Relaxed structures from a DFT study of interstitial B at the prismatic ⟨a⟩ edge dislocation in Zr (P63/mmc)

They can include metastable forms and reference structures, such as a clean host or a free molecule. Learned potentials proposed many of the starting structures, and made any amorphous part.

The defect in the dipole's cell (BZr648), relaxed in PBEsol with the first 422 atoms held:
649
Lattice="42.8226 0 0 1.4974 33.2304 0 0 0 10.2462" pbc="T T T"
Zr 22.397 1.718 0.001
Zr 38.797 1.658 0.001
Zr 19.105 1.843 0.001
Zr 42.098 1.768 0.001
Zr 2.595 1.905 0.001
Zr 5.899 1.98 0.001
Zr 9.207 1.999 0
Zr 12.515 1.992 0
Zr 15.815 1.95 0.001
Zr 27.325 4.314 0.002
Zr 30.59 4.271 0.002
Zr 33.858 4.281 0.002
Zr 37.131 4.336 0.002
Zr 24.057 4.397 0.002
Zr 40.414 4.427 0.001
Zr 20.778 4.509 0.001
Zr 0.894 4.551 0.001
Zr 17.471 4.646 0.001
Zr 4.231 4.682 0.001
Zr 7.544 4.727 0
Zr 10.853 4.735 0
Zr 14.162 4.714 0.001
Zr 28.981 7.032 0.002
Zr 32.212 7.011 0.002
Zr 35.45 7.041 0.002
Zr 25.745 7.098 0.002
Zr 38.702 7.116 0.001
Zr 22.488 7.199 0.002
Zr 41.988 7.227 0.001
Zr 19.185 7.325 0.002
Zr 2.51 7.369 0
Zr 5.886 7.537 -0.001
Zr 15.815 7.493 0.002
Zr 9.193 7.571 0
Zr 12.492 7.559 0
Zr 27.467 9.833 0.002
Zr 30.615 9.784 0.002
Zr 33.768 9.786 0.002
Zr 36.917 9.84 0.002
Zr 24.33 9.92 0.002
Zr 40.05 9.937 0.001
Zr 21.213 10.041 0.002
Zr 43.151 10.082 0
Zr 18.153 10.219 0.001
Zr 3.355 10.304 0
Zr 6.324 10.525 0
Zr 15.158 10.459 0
Zr 9.267 10.57 -0.001
Zr 12.204 10.558 0.001
Zr 25.98 12.685 0.002
Zr 38.373 12.695 0.002
Zr 22.896 12.801 0.002
Zr 41.447 12.831 0.001
Zr 1.659 13.036 0
Zr 19.847 12.976 0.001
Zr 4.687 13.236 0
Zr 16.818 13.181 0.001
Zr 7.727 13.33 0
Zr 10.751 13.344 0
Zr 13.777 13.309 0.001
Zr 21.46 15.733 0.001
Zr 42.86 15.772 0.001
Zr 18.414 15.911 0.001
Zr 3.085 15.954 0
Zr 15.351 16.044 0
Zr 6.154 16.076 0
Zr 9.221 16.135 0
Zr 12.281 16.124 0
Zr 1.485 18.677 0.001
Zr 19.999 18.65 0.001
Zr 4.565 18.797 0
Zr 16.923 18.771 0
Zr 7.654 18.88 0
Zr 10.747 18.906 0
Zr 13.839 18.861 0
Zr 2.952 21.513 0.001
Zr 18.519 21.497 0
Zr 6.061 21.604 0
Zr 12.302 21.647 0
Zr 15.416 21.59 0
Zr 9.18 21.653 0
Zr 4.434 24.31 0.001
Zr 17.028 24.303 0
Zr 7.579 24.374 0
Zr 10.735 24.395 0
Zr 13.888 24.37 0
Zr 2.624 26.989 0.001
Zr 18.805 26.991 0
Zr 5.873 27.066 0.001
Zr 9.109 27.109 0
Zr 12.341 27.111 0
Zr 15.57 27.069 0
Zr 43.692 29.613 0.001
Zr 4.163 29.723 0.001
Zr 17.263 29.738 0
Zr 7.441 29.791 0
Zr 10.717 29.817 0
Zr 13.992 29.8 0
Zr 41.984 32.232 0.001
Zr 2.478 32.367 0.001
Zr 18.929 32.405 0.001
Zr 5.774 32.464 0.001
Zr 9.064 32.509 0
Zr 12.359 32.514 0
Zr 15.648 32.483 0.001
Zr 20.722 0.927 2.562
Zr 40.465 0.885 2.563
Zr 0.959 1.019 2.562
Zr 17.437 1.04 2.562
Zr 4.252 1.104 2.562
Zr 7.548 1.144 2.562
Zr 10.858 1.146 2.562
Zr 14.158 1.115 2.562
Zr 35.497 3.45 2.563
Zr 25.674 3.481 2.563
Zr 38.778 3.525 2.563
Zr 22.4 3.577 2.563
Zr 42.074 3.641 2.563
Zr 19.111 3.702 2.562
Zr 2.565 3.772 2.562
Zr 5.868 3.815 2.562
Zr 9.192 3.811 2.562
Zr 12.52 3.81 2.562
Zr 15.829 3.793 2.562
Zr 30.59 6.118 2.563
Zr 33.822 6.127 2.563
Zr 24.126 6.227 2.563
Zr 27.36 6.154 2.563
Zr 37.06 6.177 2.563
Zr 20.871 6.325 2.563
Zr 40.314 6.259 2.563
Zr 0.78 6.364 2.562
Zr 4.149 6.444 2.561
Zr 7.514 6.436 2.561
Zr 10.855 6.436 2.562
Zr 14.204 6.439 2.563
Zr 17.565 6.43 2.563
Zr 32.183 8.837 2.564
Zr 25.886 8.916 2.563
Zr 29.029 8.854 2.564
Zr 35.339 8.866 2.564
Zr 38.481 8.937 2.563
Zr 22.765 9.011 2.563
Zr 41.598 9.038 2.562
Zr 19.672 9.122 2.563
Zr 1.852 9.156 2.561
Zr 7.788 9.242 2.561
Zr 10.742 9.245 2.56
Zr 13.693 9.245 2.559
Zr 4.849 9.253 2.56
Zr 16.643 9.253 2.563
Zr 27.494 11.63 2.563
Zr 30.61 11.58 2.564
Zr 33.733 11.583 2.563
Zr 36.851 11.641 2.563
Zr 24.39 11.719 2.563
Zr 39.957 11.738 2.563
Zr 21.299 11.835 2.563
Zr 43.042 11.869 2.562
Zr 3.256 12.031 2.561
Zr 18.245 11.991 2.562
Zr 6.252 12.135 2.561
Zr 9.245 12.12 2.561
Zr 12.247 12.128 2.562
Zr 15.234 12.129 2.562
Zr 22.905 14.56 2.562
Zr 41.419 14.58 2.563
Zr 19.847 14.716 2.562
Zr 1.649 14.751 2.562
Zr 4.686 14.91 2.562
Zr 16.806 14.877 2.562
Zr 7.721 14.977 2.562
Zr 10.741 14.984 2.562
Zr 13.764 14.97 2.562
Zr 42.862 17.494 2.562
Zr 18.396 17.64 2.562
Zr 3.083 17.668 2.562
Zr 6.146 17.778 2.561
Zr 9.209 17.829 2.561
Zr 12.265 17.821 2.561
Zr 15.333 17.754 2.562
Zr 1.455 20.429 2.563
Zr 16.929 20.532 2.562
Zr 4.534 20.555 2.562
Zr 7.631 20.631 2.562
Zr 13.832 20.615 2.561
Zr 10.731 20.654 2.562
Zr 2.863 23.314 2.562
Zr 18.584 23.295 2.561
Zr 6 23.404 2.562
Zr 12.303 23.443 2.561
Zr 15.45 23.387 2.561
Zr 9.15 23.45 2.561
Zr 4.234 26.131 2.562
Zr 17.187 26.119 2.561
Zr 7.483 26.199 2.562
Zr 10.718 26.221 2.562
Zr 13.95 26.192 2.561
Zr 2.528 28.824 2.562
Zr 18.88 28.819 2.561
Zr 5.808 28.908 2.562
Zr 15.611 28.906 2.561
Zr 9.079 28.956 2.562
Zr 12.346 28.957 2.561
Zr 20.542 31.496 2.562
Zr 43.67 31.486 2.562
Zr 4.143 31.59 2.562
Zr 17.265 31.596 2.562
Zr 7.425 31.656 2.562
Zr 10.708 31.683 2.562
Zr 13.991 31.662 2.562
Zr 22.397 1.718 5.124
Zr 38.797 1.658 5.125
Zr 19.105 1.843 5.124
Zr 42.098 1.768 5.124
Zr 2.595 1.905 5.124
Zr 5.899 1.98 5.124
Zr 9.207 1.999 5.123
Zr 12.515 1.992 5.123
Zr 15.815 1.95 5.124
Zr 27.325 4.314 5.125
Zr 30.59 4.271 5.125
Zr 33.857 4.28 5.125
Zr 37.131 4.336 5.125
Zr 24.057 4.397 5.125
Zr 40.414 4.427 5.124
Zr 20.778 4.509 5.124
Zr 0.894 4.551 5.124
Zr 17.471 4.646 5.124
Zr 4.231 4.682 5.124
Zr 7.544 4.728 5.123
Zr 10.853 4.735 5.123
Zr 14.162 4.714 5.124
Zr 28.981 7.032 5.125
Zr 32.212 7.011 5.125
Zr 35.45 7.041 5.125
Zr 25.745 7.098 5.125
Zr 38.702 7.116 5.125
Zr 22.489 7.199 5.125
Zr 41.988 7.227 5.124
Zr 19.185 7.325 5.125
Zr 2.51 7.369 5.123
Zr 5.886 7.537 5.122
Zr 15.815 7.493 5.125
Zr 9.193 7.571 5.123
Zr 12.492 7.559 5.123
Zr 27.467 9.833 5.125
Zr 30.615 9.784 5.125
Zr 33.768 9.786 5.125
Zr 36.917 9.84 5.125
Zr 24.33 9.92 5.125
Zr 40.05 9.937 5.124
Zr 21.213 10.041 5.125
Zr 43.151 10.082 5.123
Zr 18.153 10.219 5.124
Zr 3.355 10.304 5.123
Zr 6.324 10.525 5.123
Zr 15.158 10.459 5.123
Zr 9.267 10.57 5.123
Zr 12.204 10.558 5.124
Zr 25.98 12.685 5.125
Zr 38.373 12.694 5.125
Zr 22.896 12.801 5.125
Zr 41.447 12.831 5.124
Zr 1.659 13.036 5.123
Zr 19.847 12.975 5.125
Zr 4.687 13.236 5.123
Zr 16.818 13.181 5.124
Zr 7.727 13.33 5.123
Zr 10.75 13.344 5.123
Zr 13.776 13.309 5.124
Zr 21.46 15.733 5.124
Zr 42.86 15.772 5.124
Zr 18.414 15.911 5.124
Zr 3.085 15.954 5.123
Zr 15.351 16.044 5.124
Zr 6.154 16.076 5.123
Zr 9.221 16.135 5.123
Zr 12.281 16.124 5.123
Zr 1.485 18.677 5.124
Zr 19.999 18.65 5.124
Zr 4.565 18.797 5.123
Zr 16.923 18.771 5.124
Zr 7.654 18.88 5.123
Zr 10.747 18.906 5.123
Zr 13.839 18.861 5.123
Zr 2.952 21.513 5.124
Zr 18.519 21.497 5.123
Zr 6.061 21.604 5.123
Zr 12.302 21.647 5.123
Zr 15.416 21.59 5.123
Zr 9.18 21.653 5.123
Zr 4.434 24.31 5.124
Zr 17.028 24.303 5.123
Zr 7.579 24.374 5.123
Zr 10.735 24.395 5.123
Zr 13.888 24.37 5.123
Zr 2.624 26.989 5.124
Zr 18.805 26.991 5.123
Zr 5.873 27.066 5.124
Zr 9.109 27.109 5.123
Zr 12.341 27.111 5.123
Zr 15.57 27.069 5.123
Zr 43.693 29.613 5.124
Zr 4.163 29.723 5.124
Zr 17.263 29.738 5.123
Zr 7.441 29.791 5.123
Zr 10.717 29.817 5.123
Zr 13.992 29.8 5.123
Zr 41.984 32.232 5.124
Zr 2.478 32.367 5.124
Zr 18.929 32.405 5.124
Zr 5.774 32.464 5.124
Zr 9.064 32.509 5.124
Zr 12.359 32.514 5.123
Zr 15.648 32.483 5.124
Zr 20.722 0.927 7.685
Zr 40.465 0.885 7.686
Zr 0.959 1.019 7.685
Zr 17.437 1.04 7.685
Zr 4.252 1.104 7.685
Zr 7.547 1.144 7.685
Zr 10.857 1.146 7.685
Zr 14.158 1.115 7.685
Zr 35.497 3.45 7.686
Zr 25.674 3.481 7.686
Zr 38.778 3.526 7.686
Zr 22.4 3.577 7.686
Zr 42.074 3.641 7.686
Zr 19.111 3.702 7.685
Zr 2.565 3.772 7.686
Zr 5.868 3.815 7.685
Zr 9.192 3.811 7.685
Zr 12.52 3.81 7.685
Zr 15.829 3.793 7.685
Zr 30.59 6.118 7.686
Zr 33.822 6.127 7.686
Zr 24.126 6.227 7.686
Zr 27.36 6.154 7.686
Zr 37.06 6.177 7.686
Zr 20.871 6.325 7.686
Zr 40.314 6.259 7.686
Zr 0.78 6.364 7.685
Zr 4.149 6.444 7.684
Zr 7.513 6.436 7.684
Zr 10.855 6.436 7.685
Zr 14.203 6.439 7.686
Zr 17.565 6.43 7.686
Zr 32.183 8.837 7.687
Zr 25.886 8.916 7.686
Zr 29.029 8.854 7.687
Zr 35.339 8.866 7.687
Zr 38.481 8.937 7.686
Zr 22.765 9.011 7.686
Zr 41.598 9.038 7.685
Zr 19.672 9.122 7.686
Zr 1.852 9.156 7.684
Zr 7.788 9.242 7.684
Zr 10.742 9.245 7.683
Zr 13.693 9.245 7.682
Zr 4.849 9.253 7.683
Zr 16.643 9.253 7.686
Zr 27.495 11.63 7.686
Zr 30.61 11.58 7.687
Zr 33.733 11.583 7.687
Zr 36.851 11.641 7.686
Zr 24.39 11.719 7.686
Zr 39.957 11.738 7.686
Zr 21.299 11.835 7.686
Zr 43.042 11.869 7.685
Zr 3.256 12.031 7.684
Zr 18.245 11.991 7.685
Zr 6.252 12.135 7.684
Zr 9.245 12.12 7.684
Zr 12.247 12.129 7.685
Zr 15.234 12.129 7.685
Zr 22.905 14.56 7.686
Zr 41.419 14.58 7.686
Zr 19.847 14.716 7.685
Zr 1.649 14.751 7.685
Zr 4.686 14.91 7.685
Zr 16.806 14.877 7.685
Zr 7.721 14.977 7.685
Zr 10.741 14.984 7.685
Zr 13.764 14.969 7.685
Zr 42.862 17.494 7.685
Zr 18.396 17.64 7.685
Zr 3.083 17.668 7.685
Zr 6.146 17.778 7.684
Zr 9.209 17.829 7.684
Zr 12.265 17.821 7.684
Zr 15.333 17.754 7.685
Zr 1.455 20.429 7.686
Zr 16.929 20.532 7.684
Zr 4.534 20.555 7.685
Zr 7.631 20.631 7.685
Zr 13.832 20.615 7.684
Zr 10.731 20.654 7.685
Zr 2.863 23.314 7.685
Zr 18.584 23.295 7.684
Zr 6 23.404 7.685
Zr 12.303 23.443 7.684
Zr 15.45 23.387 7.684
Zr 9.15 23.45 7.684
Zr 4.234 26.131 7.685
Zr 17.187 26.119 7.684
Zr 7.483 26.199 7.685
Zr 10.719 26.221 7.684
Zr 13.95 26.192 7.684
Zr 2.528 28.824 7.685
Zr 18.88 28.819 7.685
Zr 5.808 28.908 7.685
Zr 15.611 28.906 7.684
Zr 9.079 28.956 7.684
Zr 12.346 28.957 7.685
Zr 20.542 31.496 7.685
Zr 43.67 31.486 7.686
Zr 4.143 31.59 7.685
Zr 17.265 31.596 7.685
Zr 7.425 31.656 7.685
Zr 10.708 31.683 7.685
Zr 13.991 31.662 7.685
Zr 25.675 1.621 -0.001
Zr 35.511 1.582 0
Zr 29.076 12.603 0.004
Zr 32.177 12.572 0.005
Zr 35.279 12.605 0.004
Zr 30.637 15.395 0.012
Zr 33.694 15.395 0.012
Zr 27.569 15.459 0.008
Zr 36.758 15.463 0.007
Zr 24.506 15.569 0.003
Zr 39.818 15.587 0.004
Zr 29.13 18.241 0.019
Zr 32.155 18.227 0.028
Zr 35.177 18.245 0.018
Zr 26.091 18.332 0.007
Zr 38.215 18.338 0.006
Zr 23.052 18.489 0
Zr 41.252 18.509 0.001
Zr 27.662 21.086 0.003
Zr 33.65 21.086 0.049
Zr 36.632 21.087 0.004
Zr 39.638 21.221 0.001
Zr 21.605 21.376 0.001
Zr 42.685 21.39 0.003
Zr 26.246 23.957 0.009
Zr 29.172 24 0.005
Zr 35.114 24.005 0.029
Zr 38.033 23.962 0.016
Zr 23.228 24.093 0.002
Zr 41.047 24.097 0.006
Zr 1.312 24.213 0.001
Zr 20.145 24.205 -0.001
Zr 28.683 26.814 0.014
Zr 35.51 26.817 0.019
Zr 38.849 26.787 0
Zr 22.055 26.893 0
Zr 42.176 26.886 0.002
Zr 37.108 29.437 0.007
Zr 23.815 29.518 0.002
Zr 27.086 29.45 0.004
Zr 40.39 29.484 0.004
Zr 20.533 29.64 0
Zr 38.7 32.152 0
Zr 22.212 32.289 0.002
Zr 30.643 21.082 0.063
Zr 30.441 25.703 2.524
Zr 33.757 25.696 2.529
Zr 32.09 28.472 2.518
Zr 30.432 31.227 2.543
Zr 33.732 31.223 2.544
Zr 27.295 0.741 2.555
Zr 30.582 0.701 2.555
Zr 33.873 0.725 2.556
Zr 24.007 0.818 2.56
Zr 37.17 0.789 2.561
Zr 28.947 3.422 2.561
Zr 32.218 3.411 2.561
Zr 32.16 14.321 2.571
Zr 25.981 14.444 2.565
Zr 29.067 14.359 2.568
Zr 35.254 14.361 2.568
Zr 38.342 14.453 2.566
Zr 30.621 17.099 2.577
Zr 33.68 17.099 2.577
Zr 27.551 17.168 2.571
Zr 36.75 17.17 2.571
Zr 24.486 17.298 2.564
Zr 39.817 17.307 2.565
Zr 21.44 17.471 2.562
Zr 29.119 19.909 2.581
Zr 32.145 19.895 2.6
Zr 35.168 19.906 2.58
Zr 26.082 20.029 2.566
Zr 38.207 20.027 2.567
Zr 23.054 20.222 2.562
Zr 41.234 20.233 2.564
Zr 20.008 20.407 2.562
Zr 27.739 22.742 2.569
Zr 30.683 22.682 2.616
Zr 33.61 22.673 2.6
Zr 36.549 22.725 2.574
Zr 24.742 22.976 2.559
Zr 39.535 22.972 2.566
Zr 21.693 23.165 2.561
Zr 42.577 23.18 2.563
Zr 27.123 25.709 2.555
Zr 37.074 25.699 2.557
Zr 23.75 25.886 2.56
Zr 40.462 25.891 2.563
Zr 20.444 26.013 2.56
Zr 43.787 26.027 2.562
Zr 28.765 28.534 2.557
Zr 35.416 28.532 2.56
Zr 25.467 28.564 2.559
Zr 38.722 28.554 2.561
Zr 22.156 28.705 2.56
Zr 42.056 28.706 2.562
Zr 27.113 31.286 2.557
Zr 37.059 31.273 2.558
Zr 40.349 31.348 2.561
Zr 23.834 31.372 2.56
Zr 32.229 1.541 5.121
Zr 25.673 1.621 5.12
Zr 28.95 1.555 5.121
Zr 35.512 1.582 5.121
Zr 29.076 12.605 5.125
Zr 32.178 12.573 5.127
Zr 35.278 12.606 5.125
Zr 30.638 15.399 5.133
Zr 33.692 15.398 5.133
Zr 27.572 15.461 5.129
Zr 36.756 15.466 5.129
Zr 24.507 15.57 5.125
Zr 39.817 15.588 5.125
Zr 32.155 18.238 5.139
Zr 26.092 18.334 5.128
Zr 29.136 18.251 5.127
Zr 35.17 18.254 5.127
Zr 38.212 18.341 5.128
Zr 23.053 18.489 5.126
Zr 41.252 18.51 5.126
Zr 27.662 21.085 5.138
Zr 30.646 21.118 5.143
Zr 33.643 21.133 5.139
Zr 36.631 21.09 5.139
Zr 24.652 21.214 5.125
Zr 39.638 21.221 5.128
Zr 21.605 21.376 5.124
Zr 42.684 21.39 5.125
Zr 26.243 23.96 5.117
Zr 29.175 24.015 5.085
Zr 35.105 24.021 5.105
Zr 38.035 23.966 5.126
Zr 23.226 24.091 5.118
Zr 41.048 24.095 5.122
Zr 1.312 24.213 5.125
Zr 20.145 24.205 5.123
Zr 25.353 26.795 5.121
Zr 28.688 26.815 5.086
Zr 32.094 26.795 5.088
Zr 35.501 26.819 5.089
Zr 38.845 26.789 5.124
Zr 22.054 26.893 5.12
Zr 42.176 26.886 5.123
Zr 30.411 29.398 5.104
Zr 33.768 29.395 5.108
Zr 37.112 29.438 5.116
Zr 23.813 29.519 5.118
Zr 27.081 29.452 5.115
Zr 40.391 29.484 5.119
Zr 20.532 29.64 5.123
Zr 28.779 32.103 5.109
Zr 32.086 32.059 5.121
Zr 35.399 32.083 5.11
Zr 25.488 32.191 5.121
Zr 38.701 32.154 5.121
Zr 22.211 32.289 5.122
Zr 32.136 23.998 5.381
Zr 32.086 28.592 7.639
Zr 27.283 0.745 7.679
Zr 30.582 0.715 7.679
Zr 33.886 0.73 7.68
Zr 24.001 0.823 7.684
Zr 37.176 0.794 7.685
Zr 28.944 3.425 7.685
Zr 32.221 3.414 7.686
Zr 32.16 14.319 7.694
Zr 25.98 14.44 7.688
Zr 29.065 14.354 7.692
Zr 35.255 14.357 7.692
Zr 38.343 14.45 7.688
Zr 30.615 17.091 7.698
Zr 33.683 17.091 7.698
Zr 27.549 17.159 7.692
Zr 36.75 17.164 7.692
Zr 24.485 17.291 7.687
Zr 39.817 17.302 7.687
Zr 21.438 17.471 7.685
Zr 32.143 19.843 7.71
Zr 29.117 19.865 7.697
Zr 35.168 19.871 7.694
Zr 26.07 20.015 7.69
Zr 38.216 20.016 7.69
Zr 23.046 20.226 7.685
Zr 41.24 20.237 7.687
Zr 20.006 20.408 7.685
Zr 30.599 22.58 7.745
Zr 33.669 22.603 7.736
Zr 27.693 22.747 7.686
Zr 36.583 22.729 7.688
Zr 24.73 22.986 7.681
Zr 39.544 22.979 7.688
Zr 21.69 23.167 7.685
Zr 42.579 23.182 7.687
Zr 27.063 25.723 7.678
Zr 37.139 25.715 7.679
Zr 30.317 25.815 7.651
Zr 33.896 25.828 7.657
Zr 23.734 25.889 7.681
Zr 40.476 25.894 7.683
Zr 20.44 26.015 7.683
Zr 43.791 26.028 7.685
Zr 25.443 28.579 7.683
Zr 28.704 28.556 7.679
Zr 35.485 28.559 7.681
Zr 38.749 28.572 7.685
Zr 22.154 28.706 7.683
Zr 42.058 28.707 7.685
Zr 33.763 31.249 7.671
Zr 27.097 31.293 7.678
Zr 30.4 31.251 7.669
Zr 37.078 31.282 7.679
Zr 23.825 31.375 7.683
Zr 40.359 31.352 7.684
B 32.117 24.354 7.867
Zr 32.093 26.75 10.131
Zr 32.229 1.538 10.242
Zr 28.951 1.552 10.242
Zr 24.651 21.214 10.242
Zr 32.143 23.906 10.237
Zr 25.35 26.793 10.244
Zr 30.422 29.38 10.223
Zr 33.758 29.374 10.224
Zr 28.779 32.098 10.238
Zr 32.086 32.054 10.226
Zr 35.399 32.077 10.239
Zr 25.49 32.189 10.245
